Simulation summary

compound, symmetry, case, functional, remark, result
Ca2MnSbO6, P-1, temperature: 600 K, r2SCAN+U, -, cubic anharmonic force as a percentage of the harmonic force at classical thermal displacements 21; 100 × τ_4ph⁻¹/τ_total⁻¹ for heat-carrying modes 17; coherences' conductivity κ_C as a percentage of total lattice thermal conductivity 29
Ba3BPS7, Pnma, temperature: 300 K, r2SCAN+rVV10, -, wavenumber below which modes carry 50% of the heat in a polycrystal with 100 nm grains 36 1/cm; wavenumber below which modes carry 90% of the heat in a polycrystal with 100 nm grains 118 1/cm
Ag2ZnSnTe2S2, Fmm2, conduction-band electrons, HSE06+SOC, -, "S (900 K, doping 1e+18 cm⁻³) -59 μV/K; S (900 K, doping 1e+19 cm⁻³) -132 μV/K; S (900 K, doping 1e+20 cm⁻³) -136 μV/K"
La3CuGeS7, P6_3, -, DFT-r2SCAN, without LO-TO splitting, highest-frequency Γ mode without LO–TO splitting 418 1/cm